crystal; space group; theory; result
CdLa10Mg; #139; HSE06; density of electronic states g(E) within roughly 0.4 eV on either side of the Fermi level 1.177 states/eV per atom
CaMgAg2Zn; F222; HSE06; theoretical energy band gap 0.00 eV